Simulation summary

r2SCAN+rVV10 on r2SCAN geometries gives an extra Rh atom in amorphous SiOₓ with x = 1.75 (charge +1, mean over cells) (remark: not checked against measurements; the glass is a bond-switching model; an electronic state is unsure) a barrier to migrate 10 Å from its lowest site of 2.98 eV. r2SCAN ΔSCF predicts that a Ga atom (with a share of the trapped electrons; neighbours O at 1.85, 1.96 and 2.06 Å; nearest metal Ga at 2.49 Å; 1.22 Å from the defect) at an O vacancy (charge 0; the missing O was bonded to 2 Ga and 2 Zn; nearest metals Ga at 1.2 Å, Ga at 1.6 Å, Zn at 2.4 Å, Zn at 2.4 Å and Zn at 3.4 Å) in amorphous Ga-Zn-O with Ga:Zn = 1:1 (remark: not checked against measurements; a learned potential made the glass) has a core-level Ga 2p binding-energy shift (relative to its element's mean in the defect-free film) of -0.02 eV. HSE06 predicts that V_O near the amorphous-Al2O3/ZnO(11-20) interface (d = 3.5 Å from interface 2 into a-Al2O3, local coordination 3 × Al) (remark: one site in one model; shallow levels aren't counted; a nearby site is lower; a lower state of another sort isn't counted; a lower structure may be missing) has a stable charge across the gap of ZnO of 2 e. RPBE ΔSCF on r2SCAN+rVV10 geometries gives a surface Cu atom (bonded to 8 Cu, and to Cl of the adsorbate; 0.1 Å above the adsorbate-free surface's top heavy atom) beside intact adsorbed SiMe3Cl on clean Cu(100) (at a coverage of 0.99/nm²) (remark: its lab check passed, but had no case like this) a core-level Cu 2p3/2 binding energy (from the Fermi level, calibrated to one measured line) of 932.48 eV and a core-level Cu 2p3/2 binding-energy shift (relative to the substrate's own line) of -0.33 eV. r2SCAN+rVV10 gives the reaction WF6 → WF5* + F* (dissociative adsorption) on bare HfO2(-111) slab of the monoclinic polymorph (1.31 nm² surface cell) a length of the new W-O bond in the product of 1.77 Å and a length of the new F-Hf bond in the product of 1.91 Å. r2SCAN on HSE06 geometries predicts that a vacancy–W defect pair (VGa–WIn) in GaInO4Zn in P2/m (Ga and Zn ordered in rows, charge -1, spin 1/2, on the In site with 6 O at a mean 2.19 Å, about C1 symmetry, nucleus: Zn with 4 O at 1.96 to 2.01 Å, 3.62 Å from the atom with the most spin) (remark: sensitive to the k-mesh; the isotropic part lacks core polarization) has an isotropic ⁶⁷Zn hyperfine coupling a of 5.76 MHz and an axial ⁶⁷Zn hyperfine coupling b (A∥ = a + 2b) of 0.29 MHz. rev-vdW-DF2 predicts that the reaction Hf(NH2)F4* → Hf(NH2)F3* + F* on Hf/N-terminated HfN(100) (remark: this method puts whole depositions too far uphill) has a reaction energy (each species adsorbed separately) of 0.51 eV. PBEsol on HSE06 geometries predicts that Nb on Zr's site next to Si on Zr's site in monoclinic ZrO2 in P21/c (charge 0, spin 1/2, about C1 symmetry, nucleus: Zr with 7 O at 2.03 to 2.31 Å, 3.94 Å from the atom with the most spin) (remark: hardly checked against measurements for such a metal; the isotropic part is numerically unsure by about 3 MHz; the isotropic part lacks core polarization) has an isotropic ⁹¹Zr hyperfine coupling a of -7.71 MHz. r2SCAN gives orthorhombic Pmc2₁ MgZnO2 with Ga at 2.6×10²¹ cm⁻³ on 12.5% of Mg sites (long-range-ordered alloy, regularly spaced neutral dopants, constrained to the pristine r2SCAN cell, no SO coupling) (remark: the same calculation in HSE06 missed its lab check) a calculated change in the band gap (undoped host with as many electrons in jellium) of -0.062 eV, a rise of the absorption edge (undoped host with as many electrons in jellium) of 1.539 eV, an optical effective mass (undoped host with as many electrons in jellium) of 0.599 m_e and a unscreened plasma energy (undoped host with as many electrons in jellium) of 2.47 eV. LAK on r2SCAN geometries gives an O atom (bonded to 4 In; 3.51 Å from the defect) at interstitial H (charge +1; as a hydroxyl; nearest metals Ga at 2.6 Å, In at 2.7 Å, In at 2.8 Å, In at 2.9 Å and Zn at 3.3 Å) in In-Ga-Zn oxide (amorphous, 5:1:6 metal atomic ratio) (remark: such values missed their lab check; a learned potential made the glass) a quadrupole coupling C_Q of ¹⁷O of -2.48 MHz. r2SCAN+rVV10 gives a shorted capacitor of tetragonal (P4mm) PbTiO3 (001) on SrO-ended SrRuO3(001) and under Ag(001) (17 cation planes thick, ending in TiO2, cubic perovskite SrRuO3 and fcc Ag strained to fit the film, abrupt single-domain model, polarized away from the top interface, planes counted from the interface that the polarization points away from) (remark: not checked against measurements; the top electrode is strained by up to 5.0%) a density of states at the Fermi level in cation plane 1 of 0.016 per eV per cation, a density of states at the Fermi level in cation plane 2 of 0.0037 per eV per cation, a density of states at the Fermi level in cation plane 3 of 0.0018 per eV per cation, a density of states at the Fermi level in cation plane 4 of 0.00012 per eV per cation, a density of states at the Fermi level in cation plane 5 of 5.9e-05 per eV per cation and a density of states at the Fermi level in cation plane 6 of 6.3e-06 per eV per cation. rev-vdW-DF2 predicts that an ordered monolayer of the thiol C11H22S (R-SH → RS* + ½ H2, R = undec-10-enyl) on clean Co(0001) (packing density 5.44 molecules/nm², 2 per supercell) (remark: this kind of calculation missed its lab check; such changes were mostly too negative) has a change in work function on coating of -1.37 eV. r2SCAN+rVV10 gives the etch step (*Si)3Si(OH) + HF(g) + HF(g) → (*Si)3SiF + HF(g) + H2O(g) (HF replacing OH, with a second HF as the proton's relay) on Si(111), with one OH on each top Si atom (1.15 nm² cell) (remark: not checked against measurements) a co-adsorption energy of both molecules before reaction (negative if bound) of -1.69 eV, a reaction energy (from the separated reactants to the separated products) of -0.31 eV, a reaction energy (from the separated reactants to the adsorbed products, before desorption) of -1.75 eV and a desorption energy of both gaseous products of 1.44 eV. r2SCAN+rVV10 predicts that the reaction HF(g) → F(surface) + 1/2 H2(g) on initially bare Ag(100), after adsorbing 24.1 F per nm² (1.33 nm² cell) (remark: this method missed its lab check; a rebuilt layer, which a real surface needn't reach) has a mean reaction energy (from zero up to this coverage) of 0.17 eV. LDA predicts that layered hexagonal GaN co-doped with 16.7 cat% Mg and 16.7 cat% Zr, held flat (wz (0001) in-plane lattice, ε∥ = -2%, 1 SQS, Ga32Mg8Zr8N48) (remark: not checked against measurements) has a lattice constant a of 3.195 Å and a lattice constant c of 5.057 Å. RPBE + harmonic transition-state theory on rescaled r2SCAN geometries and vibrations predicts that P_i diffusion in O2Ru in P4_2/mnm (fastest direction, in the (001) plane, at 1 bar P2, assuming a dilute solution and no compound formation) (remark: not checked against measurements; run without spin, though r2SCAN would give the crystal moments; one saddle of the network is mostly a move of host atoms, with an assumed prefactor; a lower path may have been missed) has a log10 of the permeability in atoms/(m s) (400 °C) of 6.9 and a log10 of the permeability in atoms/(m s) (800 °C) of 10.6. r2SCAN predicts that Mg solutes at the symmetric Σ11 (113)[1-10] tilt boundary in fcc Rh (substitutional solute on the Rh site, 1.19 atoms nm⁻²) has a shortest Mg-Rh distance of 2.72 Å, a Bader charge of the Mg solute of 1.61 e and an expansion normal to the boundary, relative to the clean one of 0.01 Å. r2SCAN on HSE06 geometries gives a vacancy–F defect pair (VO–FO) in tetragonal GeO2 (charge 0, spin 1/2, about C2v symmetry, nucleus: O with 3 Ge at 1.87 to 1.98 Å, 1.98 Å from the atom with the most spin, mean of 2 alike) (remark: in a test radical the isotropic part was over 25% off the all-electron value) an isotropic ¹⁷O hyperfine coupling a of -15.8 MHz and an axial ¹⁷O hyperfine coupling b (A∥ = a + 2b) of -1.64 MHz. DD-PBE0 on HSE06 geometries predicts that Ni on Al's site in α-Al2O3 in R-3c (charge -1, spin 1, about C3 symmetry, nucleus: Al with 6 O at 1.83 to 2.01 Å, 2.76 Å from the atom with the most spin, mean of 3 alike) has a quadrupole coupling eQVzz/h of ²⁷Al of 1.73 MHz and a net spin on the atom (in its Voronoi cell) of -0.001 electrons. r2SCAN gives an O atom (neighbours Ga at 1.92 Å (which has 5 O), In at 2.13 Å (6 O), In at 2.20 Å (5 O); 3.28 Å from the defect) at an O vacancy holding one H (charge -1; as H on metal; the missing O was bonded to 2 In and 2 Ga; nearest metals In at 1.8 Å, Ga at 2.0 Å, In at 2.1 Å, Ga at 2.5 Å and Ga at 3.7 Å) in amorphous In-Ga-O with In:Ga = 1:2 (remark: such values missed their lab check; a learned potential made the glass; metals trap two of the electrons, and in HSE06 such forms are almost never as stable as charge +1) a quadrupole coupling C_Q of ¹⁷O of 5.12 MHz and a field-gradient asymmetry η of 0.37. r2SCAN on r2SCAN+rVV10 geometries gives reacted Si2H6 (split into H2Si2 (on Ta) and 4 × H (on Ta)) on clean Ta(110) (at a coverage of 0.81/nm²) (remark: other products may be lower) a work function with the adsorbate of 4.76 eV. CCSD(T)//ωB97X-D3(BJ) gives the gas-phase dissociative electron attachment e⁻ + InCl(OtBu) → In(OtBu)⁻ + Cl (remark: not checked against measurements) a thermochemical threshold energy at 0 K of 1.81 eV. HSE06 ΔSCF on r2SCAN+rVV10 geometries gives a surface O atom (bonded to 2 Ga, and to Hf of the adsorbate; 0.1 Å below the adsorbate-free surface's top heavy atom) beside intact adsorbed HfCl4 on bare β-Ga2O3(010) (coverage 0.73 per nm²) (remark: its lab check passed, but had no case like this; the surface is metastable, as it has a lower form; at best metastable, as a reacted form is lower; a bond of the surface opens) a core-level O 1s binding energy (from the vacuum level of the adsorbate-free surface, calibrated to one measured line) of 536.78 eV and a core-level O 1s binding-energy shift (relative to the substrate's own line) of 0.48 eV. optB88-vdW on rev-vdW-DF2 geometries gives an ordered monolayer of the silanetriol C11H26O4Si (O-H* + R-Si(OH)3 → O-Si(OH)2R* + H2O, R = 11-hydroxyundecyl) on 4H-SiC (0001) bearing a single OH on each uppermost Si atom (packing density 3.49 molecules/nm², 2 per supercell) (remark: this kind of calculation missed its lab check; on the hexagonally stacked one of this polytype's two terraces; such changes were mostly too negative; the silanes aren't cross-linked; the uncoated slab has two close forms, which differ in work function) a change in work function on coating (the step in the vacuum level, with no band bending) of 1.36 eV. r2SCAN+rVV10 predicts that the reaction YCl3(NH3)* + NH3(g) → YCl3(NH3)2* at a top Y atom (originally bonded to 5 O) on bare bixbyite-type Y2O3(111) (1.94 nm² surface cell) (remark: not checked against measurements; a state may be metastable) has a reaction energy of the ligand's uptake of -0.45 eV. r2SCAN-D4/SMD//B3LYP-D4 with no outer waters gives [TiO(H2O)5]^2+ + C9H7NO <=> [TiO(C9H7NO)(H2O)4]^2+ + H2O (aqueous) (ligand, in any protonation state: 8-hydroxyquinolinate) (remark: not checked against measurements, and ωB97M-V/SMD's mean absolute error on binding constants is 9.3 log units) a log10 of the equilibrium constant at 25 °C of 6.0. TASK on r2SCAN+rVV10 geometries gives a short-circuited Rh(111)/Hf0.5Zr0.5O2(111)/Rh(111) capacitor with the film in the ferroelectric Pca2_1 phase (6 cation planes thick, ordered alloy, fcc Rh strained to fit the film, abrupt single-domain model, polarization counted from cubic fluorite, with 1/2 H added for each outermost cation at its top interface) (remark: not checked against measurements; such voltages were far off in lab checks, mostly with the wrong sign) a built-in voltage (top electron barrier minus bottom, at zero displacement field) of 0.04 V. r2SCAN predicts that an interstitial W in PSG, P/Si = 0.125 (charge state 0, averaged over the lowest-energy site in each cell) (remark: this method missed its lab check; the glass is a bond-switching model) has a distance from W to its nearest atom of 1.70 Å. HSE06 on r2SCAN geometries gives a Ga atom (bonded to 4 O; 3.75 Å from the defect) at an O vacancy (charge +2; the missing O was bonded to 3 In and 1 Zn; nearest metals Zn at 2.1 Å, In at 2.3 Å, In at 2.4 Å, In at 2.6 Å and Ga at 3.8 Å) in In-Ga-Zn oxide (amorphous, 3:1:1 metal atomic ratio) (remark: such values missed their lab check; a learned potential made the glass) a quadrupole coupling C_Q of ⁷¹Ga of 32.3 MHz. HSE06 on r2SCAN geometries gives heavily silicon-doped BAs (F-43m, 1.1×10²¹ dopant atoms/cm³ on 3.12% of the arsenic sites) (periodic neutral impurities, r2SCAN lattice of the undoped host, spin-orbit coupling neglected) (remark: not checked against measurements) a shift of the valence band edge on doping (aligned at the host's cores) of 0.150 eV, a spectral weight kept by the valence band edge of 98 %, a share of the valence band edge on Si of 2.5 %, a shift of the conduction band edge on doping (aligned at the host's cores) of 0.067 eV, a spectral weight kept by the conduction band edge of 99 % and a share of the conduction band edge on Si of 1.0 %. r2SCAN on HSE06 geometries gives As on Ga's site next to Te on As's site in zinc-blende GaAs in F-43m (charge 0, spin 1/2, about C3v symmetry, nucleus: Ga with 4 As at 2.44 to 2.45 Å, 7.13 Å from the atom with the most spin, mean of 3 alike) (remark: rough, as it's sensitive to the k-mesh; the isotropic part lacks core polarization; in a test radical the isotropic part was over 25% off the all-electron value) an isotropic ⁶⁹Ga hyperfine coupling a of 32.0 MHz and an axial ⁶⁹Ga hyperfine coupling b (A∥ = a + 2b) of 1.57 MHz. rev-vdW-DF2 gives the surface reaction SiHCl3_ad → SiHCl2_ad + Cl_ad on Si-terminated TaSi2(10-12) in the presence of 17.7 coadsorbed Ta per nm² (surface cell area 1.53 nm²) (remark: this method missed its lab check on clean surfaces' barriers; the layer has a lower arrangement that the search missed; the saddle is mainly another motion than the bond's breaking; the clean surface's value is doubtful; further bonds break past the saddle; it binds differently on the clean surface) an energy of the transition state less that on the clean surface, both relative to the gas of -0.95 eV.